crystal	space group	functional	net magnetic moment μ [μ_B/atom]
O₆Sc₂U	P4₂/mnm	PBE	0.0
OS₈	Cmc2₁	r2SCAN+D4	0.0
B₂Be₂Ni	I4/mmm	r²SCAN	0.0
BrHgI	I4₁md	r2SCAN+D4	0.0